* xenotime YPO4(101) slab (I41/amd), Y-terminated, with 2 O beneath, from the bulk band edges: r²SCAN EA -1.07 eV
* C14H12CdN8S2(011) slab (P-1), terminated by S (out of CS), with C (out of CH), N (out of HN), Cd, HN, CH, H, CS and H beneath, from the bulk band edges: HSE EA 4.17 eV
* SnHgAg2SeS3(110) slab (Cm), terminated by half a layer of Hg, with Se beneath, from the bulk band edges: HSE EA 5.06 eV
* SnP2N4(110) slab (Cmm2), terminated by half a layer of Sn2N4, with 2 P beneath, from the bulk band edges: HSE EA 2.30 eV
* W2O13P3(001) slab (P-1), O-terminated, with O and WO2 beneath, from the bulk band edges: r2SCAN+U EA 6.67 eV
* Ba2InTaO6 (barium indium tantalum oxide) (Fm-3m), (110) facet, terminated by 2 O, with Ba2InTaO2 beneath, from the bulk band edges: r²SCAN EA 1.54 eV
* NaH5P2O8(100) slab (P21/c), Na-terminated, with O beneath, from the bulk band edges: r²SCAN EA 1.32 eV
* PtSe (platinum selenide) (P42/mmc), (102) facet, terminated by half a layer of Pt, with PtSe2 beneath, from the bulk band edges: r²SCAN EA 5.34 eV
* SrV4O10 (strontium vanadium oxide) (P-1), (010) facet, VO2-terminated, with O beneath, from the bulk band edges: r2SCAN+U EA 4.60 eV
* Na2W2O7 (Cmc21), (010) surface, ending in Na over O, from the bulk band edges: r²SCAN EA 4.03 eV
* Ag3N5O6(100) slab (Cmc21), O-terminated, with Ag beneath, from the bulk band edges: HSE EA 3.46 eV
* Li2CuO2 (lithium copper oxide) (C2/m), (001) facet, Li-terminated, with O beneath, from the bulk band edges: HSE EA 0.59 eV
* MgRhF6 (magnesium rhodium fluoride) (R-3), (0001) facet, terminated by 3 F, with Rh beneath, from the bulk band edges: HSE EA 8.18 eV
* cubic perovskite CdCsF3(110) slab (Pm-3m), terminated by half a layer of F, with CsCdF beneath, from the bulk band edges: HSE EA 3.33 eV
* VAgP2S6(110) slab (P2/c), terminated by half a layer of S, with S, Ag, P, half a layer of S and S beneath, from the bulk band edges: r2SCAN+rVV10 EA 5.53 eV
* MgP4 (magnesium phosphide) (P21/c), (001) facet, Mg-terminated, with P beneath, from the bulk band edges: HSE EA 3.14 eV
* tetragonal perovskite SnTiO3(210) slab, terminated by half a layer of SnO, with TiO2 beneath, from the bulk band edges: r²SCAN EA 4.14 eV
* MgRuO4 (P2/c), (110) surface, ending in 4 O over Mg2Ru2, from the bulk band edges: r²SCAN EA 5.87 eV
* 4H-Mn2SrBaO6(10-11) slab, terminated by BaO2 (out of BaO3), with Sr beneath, from the bulk band edges: r2SCAN+U EA 2.40 eV
* K5AuP2 (potassium gold phosphide) (P63/mmc), (0001) facet, K-terminated, with P beneath, from the bulk band edges: r2SCAN+rVV10 EA 1.01 eV
* AgCu2PSe4 (I-42m), (101) surface, ending in half a plane of Ag over Se, from the bulk band edges: r²SCAN EA 4.23 eV
* MnSb2F12(001) slab (P-1), F-terminated, with F, F and Sb beneath, from the bulk band edges: HSE EA 5.46 eV
* GaNb3O9 (gallium niobium oxide) (Pmc21), (110) facet, terminated by 2 O, with Ga and O beneath, from the bulk band edges: HSE EA 4.43 eV
* Y2MgMnO6 (yttrium magnesium manganese oxide) (C2/m), (111) facet, O-terminated, with O and O beneath, from the bulk band edges: r2SCAN+U EA 3.57 eV